First-principles data

Calculations on Cs₄FeSe₂I₂ (space group Immm) with r2SCAN+rVV10 yield a net magnetization of 0.00 μ_B/atom.